Computed values

We ran transition-state theory on r2SCAN+rVV10 on the reaction Hf-O + H2 → Hf-H + H-O of one molecule with one Hf-O bond in glassy Hf2Si2O5N2 (for one 2.21 Å Hf–O bond chosen for its low-energy transition state, attacked Hf coordinated by 6 O, leaving O by 3 Hf, Hf–O–Hf angles 99° and 137° to that bond) (remark: not checked against measurements; a learned potential made the glass; other bonds change too; the attacked bond doesn't fully break; a higher saddle may lie on the way; no tunnelling or back reaction) and found that its log10 of the attempt frequency in s⁻¹ at 25 °C, including the zero-point energy factor is 12.4, its log10 of the attempt frequency in s⁻¹ at 400 °C, including the zero-point energy factor is 12.2 and its log10 of the attempt frequency in s⁻¹ at 900 °C, including the zero-point energy factor is 12.0.
When the reaction Ge-Ge + H2 → Ge-H + H-Ge of one molecule with one Ge-Ge bond in glassy GeSe (at one 2.52 Å bond picked as typical, with the attacked Ge bonded to 4 Ge, and the leaving Ge to 2 Se and 2 Ge at angles of 85°, 114° and 120° to the bond) is calculated with transition-state theory on r2SCAN+rVV10 (remark: not checked against measurements; a learned potential made the glass; other bonds change too; the highest of 3 saddles; no tunnelling or back reaction), the log10 of the attempt frequency in s⁻¹ at 25 °C, including the zero-point energy factor is 12.7, the log10 of the rate constant in s⁻¹ from the pre-reaction complex at 400 °C is 3.3, the log₁₀ k_eff (effective rate per bond in s⁻¹, equilibrium with 1 bar gas, 400 °C) is -3.7, the log10 of the attempt frequency in s⁻¹ at 400 °C, including the zero-point energy factor is 12.3, the log10 of the rate constant in s⁻¹ from the pre-reaction complex at 900 °C is 7.0 and the log₁₀ k_eff (effective rate per bond in s⁻¹, equilibrium with 1 bar gas, 900 °C) is 0.9.
We ran transition-state theory on r2SCAN+rVV10 on the reaction Si-C + H2S → Si-SH + H-C of one molecule with one Si-C bond in Si32C16O48H32 supercell representing OSG (SiCOH) with one CH2 bridge per three oxygen bridges (site selected as typical, Si–C distance 1.86 Å, first shell of 2 O and 2 C for the attacked Si, 2 H and 2 Si for the leaving C, Si–C–neighbor angles 107°, 110°, 115°) (remark: not checked against measurements; the glass is a bond-switching model; no tunnelling or back reaction) and found that its log10 of the attempt frequency in s⁻¹ at 25 °C, including the zero-point energy factor is 12.2, its log10 of the rate constant in s⁻¹ from the pre-reaction complex at 400 °C is -10.7, its log₁₀ k_eff (effective rate per bond in s⁻¹, equilibrium with 1 bar gas, 400 °C) is -14.4, its log10 of the attempt frequency in s⁻¹ at 400 °C, including the zero-point energy factor is 11.8, its log10 of the rate constant in s⁻¹ from the pre-reaction complex at 900 °C is -1.2 and its log₁₀ k_eff (effective rate per bond in s⁻¹, equilibrium with 1 bar gas, 900 °C) is -5.9.